Calculated properties

Task: estimate the DFT (r2SCAN) result for a (152) slab of CsZnScTe3 (Cmcm).
Answer: E_surf 0.31 J/m2

Task: estimate the DFT (r2SCAN) result for the (1-10) surface of kyanite-type Al2GeO5 (P-1).
Answer: E_surf 1.44 J/m2